Calculated properties

According to r2SCAN+rVV10, MAX-phase V2GaC(0001) on top of monoclinic As2Te3(100) (remark: this method failed a lab check: work of separation) has an interfacial work of separation of 2.99 J/m^2. At the r2SCAN meta-GGA level, YSi on a Ga2AsSb(001) substrate shows an interfacial energy of -0.0300 J/m^2. At the r2SCAN+rVV10 with HSE06 band edges level, P63/mmc LiNbO2(0001) on P31c Si3N4(10-10) shows a valence band offset of LiNbO2 with respect to Si3N4 of 2.86 eV and a conduction band offset of LiNbO2 with respect to Si3N4 of -0.924 eV. At the r2SCAN+rVV10 level, F-43m LiZnP(110) on F-43m BN(110) shows an interfacial work of separation of 0.128 J/m^2, a smallest cross-interface atomic separation of 1.93 Å and an interface dipole Δ of -1.10 eV. According to r2SCAN+rVV10, bilayer PtS2 (remark: this method failed a lab check: work of separation) has a work of adhesion of 0.328 J/m^2. According to r2SCAN+rVV10, A15 Cr3Si(100) on top of orthorhombic Si2CN4(100) has a smallest cross-interface atomic separation of 1.93 Å and an interface dipole Δ of -0.780 eV. According to r2SCAN+rVV10, hexagonal Pt2B(10-10) on top of rock-salt MgO(100) (remark: this method failed a lab check: work of separation) has an interfacial work of separation of 1.14 J/m^2. At the r2SCAN meta-GGA level, Hf2S (dihafnium sulfide) (space group #194) shows a shear modulus of elasticity of 82 GPa and an E of 205 GPa. At the r2SCAN+rVV10 level, P42/nmc ZrO2(001) on C2/m SrBi2O4(100), fit 2 shows an interfacial work of separation of 0.639 J/m^2, a smallest cross-interface atomic separation of 2.07 Å and an interface dipole Δ of 2.23 eV. At the a dielectric-dependent hybrid+SOC level, the β-Al0.5In0.25Ga1.25O3/β-Ga1.25Al0.75O3 heterojunction, (001) orientation, at the in-plane lattice constant of β-Ga2O3 (remark: this method failed a lab check: barrier for holes) shows a valence band offset of β-Al0.5In0.25Ga1.25O3 with respect to β-Ga1.25Al0.75O3 of 0.103 eV. According to r2SCAN+rVV10, trigonal GeO2(10-10) on top of monoclinic ZrSe3(001) has an interfacial work of separation of 0.229 J/m^2, a smallest cross-interface atomic separation of 3.24 Å and an interface dipole Δ of 0.0129 eV. At the r2SCAN+rVV10 level, 1L SnO on a HfSiS electrode shows a rigid work of separation of 0.245 J/m^2, an out-of-plane spacing between the 2D layer and the electrode of 3.43 Å, a WF of the contact of 4.73 eV and a change in E_vac after adding the 2D layer of -0.106 eV. At the r2SCAN+rVV10 level, orthorhombic Sr3Sn2O7(100) on top of defect chalcopyrite ZnIn2Se4(001), coincidence cell 3 shows an interfacial work of separation of 0.942 J/m^2, a smallest cross-interface atomic separation of 2.04 Å and an interface dipole Δ of -1.97 eV. At the r2SCAN meta-GGA level, scandium zirconium nitride (Sc8ZrN6) (space group #148) shows a theoretical bandgap energy of 0.0 eV. According to r2SCAN+rVV10, cubic NbN(100) on top of hexagonal CaTa4O11(10-12) has a smallest cross-interface atomic separation of 2.00 Å and an interface dipole Δ of -1.11 eV. According to r2SCAN with HSE06 band edges, a film of Ga3Ta on SiO2 (remark: a learned potential made the glass; doubtful) has a p-type Schottky barrier of 4.91 eV.